At the r2SCAN on PBEsol geometries level, Sb on Cu's site at the 1/2⟨110⟩ edge dislocation in Cu (Fm-3m) (Burgers vector 1/2⟨110⟩, line along ⟨112⟩, glide plane (111), one defect per 8.7 Å of line) (remark: this method missed its lab check) shows a dislocation binding energy Eb (Eb > 0 means attraction) of 0.48 eV.
At the r2SCAN ΔSCF level, an In atom (with a share of the trapped electrons; neighbours O at 2.11, 2.14, 2.32 and 2.47 Å; nearest metal Ga at 2.64 Å; 1.71 Å from the defect) at an O vacancy (charge 0; the missing O was bonded to 1 In and 2 Ga; nearest metals Ga at 1.6 Å, In at 1.7 Å, Ga at 2.5 Å, Zn at 3.0 Å and Ga at 3.5 Å) in reduced-density amorphous InGaZnO₄ (ρ = 5.53 g cm⁻³) (remark: not checked against measurements; a learned potential made the glass) shows an In 3d chemical shift in binding energy, referenced to the average of all In sites in the defect-free film of -0.16 eV.
According to LDA on PBEsol geometries, randomly located tungsten vacancy defects (V_W) in W₂N (I4₁/amd) (c = 3.1/100 per lattice site, or 5% relative to W sites only) has an electronic density of states at the Fermi energy, N(EF) of 0.47 states/(eV atom).
According to r2SCAN, a hydrogen–nitrogen defect pair (Hᵢ–Nᵢ) in 2H-AlN (charge -2, Cs symmetry, local vibrational mode: the highest of 4) has a wave number within the harmonic approximation of 1812 cm-1, a harmonic wavenumber for a supercell of 72 lattice sites with single-k-point sampling of 1811 cm-1 and an ω_harm (defect H → D) of 1297 cm-1.
At the transition-state theory on HSE06-D3(BJ)//r2SCAN+rVV10 level, the reaction AlCH3(g) + H* → AlH(CH3)* (insertion in a surface bond) at a surface Si atom at a step's edge on hydrogen-covered (0001̄) face of 4H-SiC with bilayer-high surface steps (2.62 nm² simulation cell) (remark: not checked against measurements) shows a log rate (base 10, s⁻¹ per free site) with the gas at 1 Torr as the initial state, at 1100 °C of 0.1, a log rate (base 10, s⁻¹ per free site) with the gas at 1 Torr as the initial state, at 1350 °C of 0.6, a log rate (base 10, s⁻¹ per free site) with the gas at 1 Torr as the initial state, at 1600 °C of 0.9, a log10[k(1100 °C)/s⁻¹], starting from the adsorbed state of 7.4, a log10[k(1350 °C)/s⁻¹], starting from the adsorbed state of 8.1 and a log10[k(1600 °C)/s⁻¹], starting from the adsorbed state of 8.7.
According to HISS, host In-O bond close to the interface of an amorphous HfO₂ film on amorphous In₂O₃ (1.1 Å into the amorphous In2O3 from interface 2, total charge 0, reaction: In-O + H2 → In-H + H-O) (remark: one path at one site in one model; an end point may not be fully relaxed; not checked against measurements) has an initial-state energy relative to the isolated neutral site and gas-phase H₂ of 0.80 eV, a TS energy referenced to the separated reactants, neutral site and gas-phase H₂ of 1.02 eV and an energy of the final state with respect to the neutral site plus free H₂ of 0.29 eV.
According to harmonic transition-state theory on r2SCAN+rVV10//rev-vdW-DF2, *CH₂CHCH(CH₂)O → *CH₂CHCHCH₂ + *O over Mo(110) (remark: the same calculation in rev-vdW-DF2 missed its lab check on barriers) has a log10 kf(200 °C) in s⁻¹ of 12.2, a log10 kf(300 °C) in s⁻¹ of 12.3, a log10 kf(400 °C) in s⁻¹ of 12.5 and a base-10 logarithm of the per-site reverse rate constant in s⁻¹ at 300 °C and unit coverages of -6.0.
At the HSE06 on r2SCAN+rVV10 geometries level, samarium-doped HfO₂, antipolar orthorhombic phase (Pbca), 18.8% of cation sites doped, 4.69% of oxygen sites vacant as compensation (cell and ions relaxed to zero stress, single Hf₂₆Sm₆O₆₁ SQS cell) (remark: not checked against measurements; the polar phase is strongly distorted; a more distorted form of the stress-free antipolar phase is lower; 4f levels left out) shows an energy of the highest filled state with respect to the polar Pca2_1 phase's, with the anions as the alignment reference of -0.04 eV and a ΔE_CBM vs polar Pca21 phase (anion alignment) of 0.02 eV.
According to transition-state theory on RPBE//r2SCAN+rVV10, the etch step (*O)2SiF2 + HF(g) → (*O)SiF3 + *OH (HF breaking the Si-O back bond, with a neighbouring group of the surface as the proton's relay; once the site has reacted with 1 HF) on a-SiO₂ (1.4 free OH nm⁻²) (Si site with initial bond lengths Si-F 1.58, 1.58 Å and Si-O 1.59, 1.60 Å, breaking the 1.60 Å bond, 1.45 nm² cell) (remark: r2SCAN+rVV10 missed its lab check on barriers; one patch of a glass that a learned potential made; one site of one small amorphous model; other bonds change too; the surface is metastable, as it has a lower form) has a log10 of the rate of passage through the TS in s⁻¹ per free site from the gas-phase reactant at 1 Torr and 25 °C of -16.9, a log10 of the rate of passage through the TS in s⁻¹ per free site from the gas-phase reactant at 1 Torr and 250 °C of -8.3, a log10 of the rate of passage through the TS in s⁻¹ per free site from the gas-phase reactant at 1 Torr and 600 °C of -3.6 and a log base 10 of the per-second reaction rate constant of the adsorbed species at 25 °C of -9.9.
At the PBEsol on rescaled r2SCAN geometries level, a freestanding [100]-oriented nanowire, 0.8 nm in diameter, of CuAl₂ (I4/mcm) (21 atoms per unit cell, composition Al₁₄Cu₇) (remark: not checked against measurements) shows an excess energy with respect to bulk at 0 K of 0.681 eV/atom and an effective surface energy γ_eff at 0 K (excess energy per nominal area) of 1.51 J m-2.
According to rev-vdW-DF2//r2SCAN+rVV10, MoO2Cl2 adsorbed on a full inhibitor layer of trimethoxy(propyl)silane (bound by Si(nPr)(OMe)3 → SiC6H15O3* + ½ H2; 1.8 per nm²) on Pt(111) (clean surface) (1.67 nm² periodic slab model) (remark: not checked against measurements) has an energy of molecular adsorption, with negative values meaning bound of -0.44 eV.
At the ωB97M-V//ωB97X-D3(BJ) level, gaseous Sn(iPr)⁺ (cation of: isopropyltin) shows a spin multiplicity of the lowest electronic state of 1.
According to transition-state theory on r2SCAN+rVV10, the reaction HfCp(NMe2)3 → Hf(C5H5)(NMe2)2* + NMe2* (HfCp(NMe2)3 = (cyclopentadienyl)tris(dimethylamido)hafnium) at a full inhibitor layer of 1,2,4-triazole (bound by triazole → C2H3N3*; 3.8 per nm²) on Ru(0001) (clean surface) (surface cell area 1.57 nm², p = 10 Pa) (remark: not checked against measurements; a structure isn't fully relaxed; from a constrained structure, not a true saddle; the inhibitors move aside, over an unknown barrier; with estimated vibrations) has a base-10 logarithm of the Arrhenius A factor for reaction from the adsorbed precursor state in s⁻¹ at 250 °C of 8.4 and a log k (base 10, k in s⁻¹) for the surface reaction from the adsorbed state at 250 °C of -16.7.
According to r2SCAN+rVV10, MoCl5 adsorbed on a full inhibitor layer of benzaldehyde (bound by benzaldehyde → C7H5O* + ½ H2; 2.0 per nm²), less one molecule per cell, on W(110) (clean surface) (1.48 nm² periodic slab model) has a shortest Cl–W distance between the molecule and the surface (Cl in the molecule, W in the surface) of 2.43 Å, a shortest Mo–W distance between the molecule and the surface (Mo in the molecule, W in the surface) of 2.68 Å, an elevation of the precursor's Mo above the highest non-hydrogen atom of the undisturbed layer of -0.2 Å and a Bader charge of the adsorbate of -1.77 e.
At the RPBE level, interstitial Ta in Al3Ta (I4/mmm) (D022 structure) (remark: the same calculation in r2SCAN missed its lab check on diffusion in compounds; its lowest form is Ta on Al's site plus Al interstitial) shows a migration barrier perpendicular to the c axis of 2.09 eV, an activation energy for diffusion in the basal plane (formation + migration), stoichiometric crystal at 300 °C of 7.07 eV, an in-plane (basal) migration barrier Em (reference: lowest metastable intermediate on the path) of 1.59 eV, an ETS for migration within the ab plane, with the unreconstructed defect as the energy zero of 0.65 eV, a migration energy along the c axis of 2.13 eV and a defect formation energy plus migration barrier along the c axis, stoichiometric crystal at 300 °C of 7.11 eV.
At the ωB97M-V//r2SCAN+rVV10 level, the ligand transfer F* + SiCl4 → Cl* + SiFCl3, which hands Cl to a top Al atom (originally bonded to 2 O and 2 F) on F-terminated α-Al₂O₃(0001) (10.2 F/nm²) (in-plane supercell area: 1.37 nm2) (remark: r2SCAN+rVV10 missed its lab check on barriers; the starting site has a lower form) shows an intrinsic barrier from the adsorbed state of 0.51 eV, a transition-state energy vs. reactants at infinite separation of 0.11 eV, a reverse activation energy from the adsorbed products of 1.00 eV and an overall barrier height with desorption, max(Ej − Ei) for state j after state i of 0.54 eV.
According to r2SCAN+rVV10, the etch step (*Ge)(*GeH)2GeH + H2O(g) + H2O(g) → (*Ge)(*GeH)2Ge(OH) + H2(g) + H2O(g) (H2O replacing H, with a second H2O as the proton's relay) on Ge(110) with a single hydrogen atom chemisorbed on each first-layer germanium atom (lateral cell size: 1.36 nm²) (remark: its k-points omit Γ, so the gap may be too wide) has a vacuum-aligned HOMO level of the starting slab of -4.97 eV, an E_LUMO (slab, before reaction, vs. vacuum) of -2.84 eV and an E_HOMO − E_vac of the slab (after the step, any gaseous product desorbed) of -5.12 eV.
According to harmonic transition-state theory on rev-vdW-DF2, the reaction SiN(CH3)2* + H* → HN(CH3)2* + Si* on Si-terminated hexagonal MoSi2(10-11) (remark: this method missed its lab check on barriers; the saddle is only one stage's, and another may be higher; DFT didn't follow the whole path) has a 200 °C forward rate constant per site at unit coverages, log10(k/s⁻¹) of -1.9, a 300 °C forward rate constant per site at unit coverages, log10(k/s⁻¹) of 0.8, a 400 °C forward rate constant per site at unit coverages, log10(k/s⁻¹) of 2.6 and a base-10 logarithm of the per-site reverse rate constant in s⁻¹ at 300 °C and unit coverages of 5.0.
At the r2SCAN+rVV10 level, a substrate-free HfO₂ film with a thickness of 10 cation layers, cut parallel to the (101) plane of the polar Pca21 crystal (without surface passivation, polar axis along [001]) (remark: not checked against measurements; it may have no barrier to the lower form; only metastable) shows an average net cation charge from Bader analysis in cation layer 1, counted from the face with positive bound charge of 2.56 e, an average net cation charge from Bader analysis in cation layer 2, counted from the face with positive bound charge of 2.64 e, an average net cation charge from Bader analysis in cation layer 3, counted from the face with positive bound charge of 2.65 e, an average net cation charge from Bader analysis in cation layer 4, counted from the face with positive bound charge of 2.66 e, an average net cation charge from Bader analysis in cation layer 5, counted from the face with positive bound charge of 2.66 e and an average net cation charge from Bader analysis in cation layer 6, counted from the face with positive bound charge of 2.66 e.
At the PBEsol on rescaled r2SCAN geometries level, the nitrogen interstitial (Nᵢ) in TiSi (Pnma) (1 bar N₂ atmosphere, in the absence of compound formation) (remark: not checked against measurements) shows a log10 of the equilibrium concentration of dissolved N in atoms per host atom at 100 °C of -7.1, a log10 of the equilibrium concentration of dissolved N in atoms per host atom at 400 °C of -5.9 and a log10 of the equilibrium concentration of dissolved N in atoms per host atom at 800 °C of -5.2.
At the rev-vdW-DF2 level, an ordered monolayer of the alkene C13H27N (Si-H* + R-CH=CH2 → Si-CH2CH2R*, R = 11-aminoundecyl) on Si(100)-(2×1), with one H on each dimer atom (3.38 molecules per nm², 2 per cell) (remark: this kind of calculation missed its lab check) shows an adlayer thickness from the outermost atom of the uncoated surface to that of the adsorbates, disregarding hydrogen of 10.7 Å.
At the r2SCAN level, an O atom (bonded to 1 In and 2 Ga; 3.40 Å from the defect) at interstitial H (charge -1; as a hydroxyl; nearest metals Zn at 2.3 Å, Ga at 2.4 Å, Ga at 2.4 Å, In at 2.8 Å and In at 2.9 Å) in amorphous In-Ga-Zn oxide (In:Ga:Zn = 2:2:1) (remark: not checked against measurements; a learned potential made the glass; it may ionize in a larger cell; metals trap two of the electrons, and in HSE06 such forms are almost never as stable as charge +1; without the cell's charged background, about 0.2 eV higher per unit of positive charge; with the core hole its sign may differ) shows an initial-state ΔBE(O 1s) vs. the O mean in the defect-free film of 0.13 eV and a change in the atom's initial-state O 1s binding energy on introducing the defect of -0.15 eV.
According to transition-state theory on optB88-vdW//r2SCAN+rVV10, the reaction [C5H7O2]* + HfI4 → I* + [C5H7O2]HfI3 at a full inhibitor layer of acetylacetone (enol) (bound by Hacac + NH2* → C5H7O2* + NH3; 3.4 per nm²), less one molecule per cell, on amorphous Si₃N₄ film surface with NH₂ and NH site densities of 4.3 and 4.3 nm⁻², respectively (surface cell area 1.16 nm², p = 10 Pa) (remark: not checked against measurements; its edge-sharing tetrahedra may be unusually reactive; one patch of a glass that a learned potential made; the slab has a lower form; with estimated vibrations) has a log10 of the site-normalized net reaction rate in s⁻¹ at 150 °C, with competing channels neglected of -11.2, a log10 of the site-normalized net reaction rate in s⁻¹ at 250 °C, with competing channels neglected of -6.6 and a log10 of the site-normalized net reaction rate in s⁻¹ at 350 °C, with competing channels neglected of -4.6.
At the PBEsol ΔSCF on r2SCAN+rVV10 geometries level, a surface Ti atom (bonded to H and 5 N; 0.1 Å below the adsorbate-free surface's top heavy atom; one of 2 alike) beside intact adsorbed Si2H6 on bare TiN(100) (coverage 0.86 per nm²) (remark: its lab check passed, but had no case like this) shows a ΔBE(Ti 2p3/2) vs. the substrate peak of 0.03 eV.
According to scalar-relativistic MP2, a two-atom system of uncharged Co and Cs in free space (lowest state found, E(AB) − E(A) − E(B)) (remark: not checked against measurements) has a two-body interaction energy at 1 Å separation of 150.6 eV, a two-body interaction energy at 1.1 Å separation of 92.11 eV, a two-body interaction energy at 1.2 Å separation of 56.58 eV, a two-body interaction energy at 2.2 Å separation of 0.260 eV and a two-body interaction energy at 2.4 Å separation of -0.390 eV.
At the RPBE on r2SCAN geometries level, Pt migration by the interstitial mechanism in TiSi2 (Fddd) (axes a < b < c) (remark: not checked against measurements) shows a migration energy for three-dimensional diffusion of 1.17 eV and a dissolution energy of Pt at the rate-limiting saddle point (reference: bulk platinum) of 2.60 eV.
At the r2SCAN+rVV10//rev-vdW-DF2 level, AlI₃ adsorbed on the Al/Rh-terminated RhAl(110) surface (remark: the same calculation in rev-vdW-DF2 missed its lab check on binding energies; some starts fell apart, so it may be short-lived) shows a harmonic free energy of adsorption at 10 Pa and 200 °C of -1.99 eV, a harmonic free energy of adsorption at 10 Pa and 300 °C of -1.73 eV and a harmonic free energy of adsorption at 10 Pa and 400 °C of -1.47 eV.
At the r2SCAN+rVV10 level, wurtzite AlN co-doped with B (16.7% of cation sites) and Lu (16.7% of cation sites) (zero stress, one Al₃₂B₈Lu₈N₄₈ special quasirandom structure (SQS), single-domain) shows an e33 (clamped-ion) of -0.49 C/m², an internal-strain contribution to the piezoelectric constant e33 of 2.11 C/m² and a frozen-ion elastic constant C33 of 438 GPa.
According to HSE06 on r2SCAN geometries, the intrinsic stacking fault (ISF) on (111) in InAs (F4̄3m) (ε∥ = −2% (biaxial, in-plane, tension positive), repeat distance 50 Å) (remark: not checked against measurements; a shift away from the gap comes only from the repetition) has a calculated bandgap narrowing of -0.002 eV, a ΔE_VBM (E_VBM minus that of the perfect crystal) of 0.008 eV and a conduction band offset relative to the perfect crystal (positive upward) of 0.010 eV.
At the PBEsol level, wurtzite AlN with Lu on 16.7% of the cation sites ((0001) film at 0% biaxial strain, one quasi-random Al40Lu8N48 cell) (remark: not checked against measurements) shows a longitudinal wave velocity along the c axis at constant electric displacement of 7.92 km/s.
At the B2GP-PLYP-D3(BJ)//ωB97X-D3(BJ) level, Cl⁺ fragment ion production via e⁻ + TiCl₃(NCO) → TiCl₂(NCO) + Cl⁺ + 2e⁻ in the gas phase (remark: not checked against measurements) shows a thermochemical onset at 0 K of 16.94 eV.
According to RPBE//rev-vdW-DF2, the reaction IrCl(CO)3(g) + 1/6 B2H6(g) → Ir(s) + 1/3 BCl3(g) + 3 CO(g) + 1/2 H2(g) (remark: this method missed its lab check, putting depositions too far uphill) has an electronic energy of reaction of 1.65 eV, a ΔG_rxn (200 °C, each gas at 1 bar) of -0.24 eV, a ΔG_rxn (300 °C, each gas at 1 bar) of -0.58 eV and a ΔG_rxn (400 °C, each gas at 1 bar) of -0.93 eV.